The reaction Si-O + H2O → Si-OH + H-O of one molecule with one Si-O bond in porous organosilicate glass (SiCOH) with two methyl groups to three Si (modelled as Si27C18O45H54) (at one 1.61 Å bond picked for a low transition state, with the attacked Si bonded to 4 O, and the leaving O to 2 Si at an angle of 133° to the bond, with the molecule beside it, before it reacts) was studied in r²SCAN+rVV10 (remark: the glass is a bond-switching model), where its Si···O separation of the attacked centre and the leaving atom equals 1.62 Å, its distance of the molecule's oxygen atom from the attacked silicon atom equals 3.99 Å, its distance between the attacking molecule's oxygen and the transferring hydrogen equals 0.97 Å and its leaving O–transferred H separation equals 2.14 Å.
Within r²SCAN+rVV10, the reaction Si-O + HF → Si-F + H-O of one molecule with one Si-O bond in amorphous SiO2 (at one 1.62 Å bond picked as typical, with the attacked Si bonded to 4 O, and the leaving O to 2 Si at an angle of 128° to the bond, with the molecule beside it, before it reacts) (remark: a learned potential made the glass) is found to have a Si···O separation of the attacked centre and the leaving atom of 1.64 Å, a distance of the molecule's fluorine atom from the attacked silicon atom of 3.39 Å, a distance between the attacking molecule's fluorine and the transferring hydrogen of 0.94 Å and a leaving O–transferred H separation of 1.83 Å.
The reaction Si-O + H2 → Si-H + H-O of one molecule with one Si-O bond in borophosphosilicate glass with three B and two P to 14 Si (modelled as Si28B6P4O75) (at one 1.62 Å bond picked as typical, with the attacked Si bonded to 4 O, and the leaving O to 2 Si at an angle of 136° to the bond, in the product) was studied in r²SCAN+rVV10 (remark: the glass is a bond-switching model), where its Si···O separation of the attacked centre and the leaving atom equals 2.77 Å, its Si(attacked)–H(attacking, from the molecule) distance equals 1.46 Å, its r(attacking H···transferred H) equals 3.06 Å and its leaving O–transferred H separation equals 0.97 Å.
The reaction Si-O + NH3 → Si-NH2 + H-O of one molecule with one Si-O bond in Si₃₂C₁₆O₄₈H₃₂ supercell representing OSG (SiCOH) with one CH₂ bridge per three oxygen bridges (product structure from scission of a representative 1.62 Å bond in a 144° Si–O–Si bridge, target Si originally bound to 4 O, departing O to 2 Si) was studied in r²SCAN+rVV10 (remark: the glass is a bond-switching model), where its Si···O separation of the attacked centre and the leaving atom equals 2.14 Å, its distance of the molecule's nitrogen atom from the attacked silicon atom equals 1.71 Å, its distance between the attacking molecule's nitrogen and the transferring hydrogen equals 3.24 Å and its leaving O–transferred H separation equals 0.98 Å.
Within r²SCAN+rVV10, the reaction Si-O + H2O → Si-OH + H-O of one molecule with one Si-O bond in amorphous SiO₂ containing one OH for every six silicon atoms (simulated as Si₃₆O₇₅H₆) (product state for one 1.64 Å Si–O bond chosen for a low-energy transition state, attacked Si bonded to 4 O, leaving O bonded to 2 Si with a bond angle of 120°) (remark: the glass is a bond-switching model) is found to have a Si···O separation of the attacked centre and the leaving atom of 3.05 Å, a distance of the molecule's oxygen atom from the attacked silicon atom of 1.62 Å, a distance between the attacking molecule's oxygen and the transferring hydrogen of 1.66 Å and a leaving O–transferred H separation of 0.98 Å.
The reaction Si-O + H2O → Si-OH + H-O of one molecule with one Si-O bond in amorphous SiOₓ with x = 1.75 (modelled as Si40O70) (at one 1.63 Å bond picked as typical, with the attacked Si bonded to 4 O, and the leaving O to 2 Si at an angle of 139° to the bond, at the transition state) was studied in r²SCAN+rVV10 (remark: the glass is a bond-switching model; the highest of 2 saddles; a higher saddle may lie on the way), where its Si···O separation of the attacked centre and the leaving atom equals 2.35 Å, its distance of the molecule's oxygen atom from the attacked silicon atom equals 1.68 Å, its distance between the attacking molecule's oxygen and the transferring hydrogen equals 1.64 Å and its leaving O–transferred H separation equals 0.99 Å.